Simulation summary

gas-phase reaction Zn(C2H5)2 + HCOOH → Zn(C2H5)(HCOO) + C2H6
functional: ωB97X-D3(BJ)
ΔS‡(298 K, 1 bar) relative to separated reactants on the singlet surface: -170.9 J/(mol K)
zero-point vibrational energy contribution to the enthalpy of activation from separated reactants along the singlet path: -7.1 kJ mol⁻¹

gas-phase reaction Si(OCH3)3(CH2CH2CH3) + HOSiH2OSiH2OH → Si(OCH3)2(CH2CH2CH3)(OSiH2OSiH2OH) + CH3OH, second reactant: a molecular model of a pair of neighbouring silanols; surface modeled: silica
functional: ωB97X-D3(BJ)
ΔS‡(298 K, 1 bar) relative to separated reactants on the singlet surface: -226.7 J/(mol K)
zero-point vibrational energy contribution to the enthalpy of activation from separated reactants along the singlet path: 1.4 kJ mol⁻¹

the gas-phase protolysis Al(CH3)2Cl + HI → Al(CH3)ClI + CH4
functional: ωB97X-D3(BJ)
ΔS‡(298 K, 1 bar) relative to separated reactants on the singlet surface: -145.5 J/(mol K)
zero-point vibrational energy contribution to the enthalpy of activation from separated reactants along the singlet path: 2.3 kJ mol⁻¹

gas-phase oxidative addition Rh(acac)(cod) + HCl → RhH(acac)(cod)Cl, acac: acetylacetonate, cod: 1,5-cyclooctadiene
functional: ωB97X-D3(BJ)
ΔS‡(298 K, 1 bar) relative to separated reactants on the singlet surface: -144.6 J/(mol K)
zero-point vibrational energy contribution to the enthalpy of activation from separated reactants along the singlet path: 3.1 kJ mol⁻¹

gas-phase reaction MoF6 + SiH3NHSiH3 → Mo(N(SiH3)2)F5 + HF, second reactant: a molecular model of an imide bridge; surface modeled: silicon nitride
functional: ωB97X-D3(BJ)
ΔS‡(298 K, 1 bar) relative to separated reactants on the singlet surface: -196.4 J/(mol K)
zero-point vibrational energy contribution to the enthalpy of activation from separated reactants along the singlet path: 1.7 kJ mol⁻¹

gas-phase reaction Si(CH3)2(N(CH3)2)2 + SiH3OH → Si(CH3)2(OSiH3)(N(CH3)2) + HN(CH3)2, second reactant: a molecular model of a lone silanol, in its smallest model; surface modeled: silica
functional: ωB97X-D3(BJ)
ΔS‡(298 K, 1 bar) relative to separated reactants on the singlet surface: -189.5 J/(mol K)
zero-point vibrational energy contribution to the enthalpy of activation from separated reactants along the singlet path: 12.0 kJ mol⁻¹

gas-phase reaction Ga(CH3)3 + HCl → Ga(CH3)2Cl + CH4
functional: ωB97X-D3(BJ)
ΔS‡(298 K, 1 bar) relative to separated reactants on the singlet surface: -138.5 J/(mol K)
zero-point vibrational energy contribution to the enthalpy of activation from separated reactants along the singlet path: 2.2 kJ mol⁻¹

gas-phase ligand-exchange reaction MoF6 + SiCl4 → MoClF5 + SiCl3F
functional: ωB97X-D3(BJ)
ΔS‡(298 K, 1 bar) relative to separated reactants on the singlet surface: -167.6 J/(mol K)
zero-point vibrational energy contribution to the enthalpy of activation from separated reactants along the singlet path: 4.9 kJ mol⁻¹

the gas-phase oxidative addition Ru(tmm)(CO)2 + CH3CH2I → Ru(C2H5)(tmm)I(CO)2, tmm: trimethylenemethane
functional: ωB97X-D3(BJ)
ΔS‡(298 K, 1 bar) relative to separated reactants on the singlet surface: -182.5 J/(mol K)
zero-point vibrational energy contribution to the enthalpy of activation from separated reactants along the singlet path: 0.9 kJ mol⁻¹

the gas-phase ligand exchange WCl5 + Zn(C2H5)2 → W(C2H5)Cl4 + Zn(C2H5)Cl
functional: ωB97X-D3(BJ)
entropy change from separated reactants to the transition state on the doublet potential energy surface at 298 K and 1 bar: -189.9 J/(mol K)
zero-point energy correction to the activation enthalpy from separated reactants (doublet pathway): 3.4 kJ mol⁻¹

abstraction reaction NbF5 + SiH3 → NbF4 + SiH3F in the gas phase
functional: ωB97X-D3(BJ)
entropy change from separated reactants to the transition state on the doublet potential energy surface at 298 K and 1 bar: -144.0 J/(mol K)
zero-point energy correction to the activation enthalpy from separated reactants (doublet pathway): 7.6 kJ mol⁻¹